First-principles data

| Crystal | Symmetry | Case | Theory | 50% thermal conductivity accumulation frequency at 100 nm grain size [1/cm] | 90% thermal conductivity accumulation frequency at 100 nm grain size [1/cm] |
|---|---|---|---|---|---|
| rhombohedral Mn6SbO12 | R-3, rhombohedral | temperature: 600 K | r²SCAN+U | 66 | 231 |
| orthorhombic rubidium trisulfide | Cmc2_1, orthorhombic | temperature: 300 K | r²SCAN+rVV10 | 35 | 75 |
| monoclinic Fe2O(PO4) | C2/c, monoclinic | temperature: 600 K | r²SCAN+U | 98 | 277 |
| monoclinic Ge2P2S6 | P2_1/c, monoclinic | temperature: 600 K | r2SCAN meta-GGA | 36 | 113 |
| CoPS | Pbca | at 600 K | r2SCAN meta-GGA | 158 | 266 |
| monoclinic Sr2Bi2O2Te3 | C2/m, monoclinic | temperature: 600 K | r²SCAN+rVV10 | 40 | 138 |
| Sr2InTaO6 | P21/c | at 600 K | r2SCAN meta-GGA | 70 | 367 |
| TiMnCoSi | F-43m | at 300 K | r2SCAN meta-GGA | 207 | 309 |
| orthorhombic Sr3InP3 | Pnma, orthorhombic | temperature: 300 K | r²SCAN+rVV10 | 54 | 129 |
| tetragonal La2SeSF2 | P4mm, tetragonal | temperature: 300 K | r2SCAN meta-GGA | 69 | 163 |
| AgMnCrS4 | Imma | at 300 K | r2SCAN meta-GGA | 64 | 187 |
| rhombohedral CdSnAsP | R3m, rhombohedral | temperature: 300 K | r²SCAN+rVV10 | 48 | 104 |
| hexagonal BaLaSi4N7 | P6_3mc, hexagonal | temperature: 300 K | r2SCAN meta-GGA | 76 | 429 |
| RbEuO2 | R-3m | at 600 K | r2SCAN meta-GGA | 84 | 174 |
| monoclinic NiScF5 | C2/c, monoclinic | temperature: 300 K | r²SCAN+U | 93 | 319 |
| Ca2MnWO6 | P21/c | at 600 K | r²SCAN+U | 73 | 271 |